compound & space group & case & method & ionization potential [eV] \\
\hline
MgY2HfO6 & P21/c & (010) surface, 5.7 Å film & HSE06 & 6.43 \\